Simulation summary

## Ta2NbN3 (Imm2), Imm2 order with 42% unlike pairs
PET-OMAD-S (machine-learned potential) results
energy relative to the Imm2 order with 50% unlike pairs: -0.941 meV/atom